DFT results

[GGA-PBEsol] iron cobalt hafnium silicide (FeCoHfSi2) in I-4m2, (100) face, thickness t = 5.6 Å: calculated E_g = 0.0 eV
[r2SCAN meta-GGA] InAsO4 in I4_1/amd: electron band mass = 0.25 m0
[r²SCAN+rVV10] ordered Sc0.4Ga0.2Al0.4N in R3m, Hg substitutional on Al (HgAl) (site 2 of 2), 1 of 8 replaced: substitutional energy = 8.0 eV
[GGA-PBEsol] LuScTaNbO8 in P2: E_form = -3.2 eV atom⁻¹
[PET-OMat-S (machine-learned potential)] CaNiSi2 in C2/c, As substituting for Si (4-fold site), 1 in 16: substitutional energy = 0.1 eV
[r2SCAN meta-GGA] Fe-Co-Pt compound FeCo3Pt in P2_1/m, (010) face, thickness t = 3.6 Å: electronic DOS in a window of about ±0.2 eV centered on the Fermi energy = 0.737 states/eV per atom, spin polarization near the Fermi level = -54.53 %, largest atomic spin magnetic moment = 3.257 Bohr magnetons
[GGA-PBEsol] scandium indium selenide (ScInSe2) in R3m, (11-20) face, thickness t = 7.6 Å: CBM depth below vacuum = 4.1 eV
[MS-PBEl] strontium calcium indium nitride (SrCaInN) in Cmcm: calculated E_g = 0.0 eV
[MS-PBEl] Ba-Ca-Au compound BaCa2Au2 in I4/mmm: calculated E_g = 0.0 eV
[WC] strontium nickel zinc fluoride (SrNi2ZnF8) in Cmmm, (100) face, thickness t = 10.2 Å: magnetic moment per atom = 0.3 μB/atom
[r2SCAN meta-GGA] double perovskite Ca2MnWO6, neutral O-site vacancy (VO) (next to 1 Ca, 1 Mn and 1 W), supercell size: 40 atoms (remark: not the ground state): largest atomic spin magnetic moment = 4.282 Bohr magnetons
[HSE06 hybrid DFT] cadmium mercury zinc telluride (Cd3HgZn2Te6) in P3m1: calculated largest gap near E_F = 1.096 eV, calculated E_LUMO − E_HOMO = 1.096 eV
[AM05] Zr-Co-Ni compound ZrCo2Ni4 in I4/mmm, (101) face, thickness t = 3.7 Å: electronic DOS in a window of about ±0.2 eV centered on the Fermi energy = 1.267 states/eV per atom, spin polarization near the Fermi level = -64.96 %, largest atomic spin magnetic moment = 1.608 Bohr magnetons
[r2SCAN meta-GGA] LaPdIn2 in Cmcm, (001) surface, 14.9 Å film: electronic DOS in a window of about ±0.2 eV centered on the Fermi energy = 0.545 states/eV per atom
[HSE06 hybrid DFT] Ti-Ag-Zn compound TiAg3Zn12 in P4/mmm, neutral Ti antisite on the Zn site (TiZn) (site 5 of 5), 32-site supercell, all Δμ = 0 relative to the elemental phases (remark: doubtful: it includes the strain energy of another functional's geometry): formation enthalpy = 0.5 eV
[GGA-PBEsol] HfSn3S7Se in Cm, Sb substitutional on S (SbS) (site 5 of 7), 1 of 14 replaced (remark: doubtful: it includes the strain energy of another functional's geometry): substitutional energy = 1.3 eV